Calculated properties

Y₄Bi₃PS₄ [I4̄2m] by DFT (LDA) (remark: doubtful: it includes the strain energy of another functional's geometry) → mixing energy relative to YBiS and YPS in the P4/nmm structure 14.54 meV atom⁻¹
Y₄BiP₃S₄ [I4̄2m] by SG4 (remark: doubtful: the cell and its end members may not have kept one structure) → mixing energy relative to YBiS and YPS in the P4/nmm structure 11.96 meV atom⁻¹